Computed values

At the sX-LDA level, intermetallic TiNbMo6 [No. 38] shows a calculated band gap Eg of 0.00 eV. According to PBEsol, NaAcSbH [No. 187] (remark: doubtful) has a static k value of 23.8. At the r²SCAN level, intermetallic VCo3Zn2 [No. 123] shows a theoretical density of 8.686 g/cm³, an average distance from each atom to its closest neighbor of 2.429 Å, an a-axis lattice constant of 2.870 Å, a length of lattice vector c of 8.320 Å and an avg. NN distance at the Zn site (12 neighbors) of 2.595 Å. At the optB86b-vdW level, NaLi5TePo2 [Imm2] (remark: doubtful: it includes the strain energy of another functional's geometry) shows a Na6TePo2–Li6TePo2 mixing energy (Immm endmembers as reference) of 19.11 meV per atom.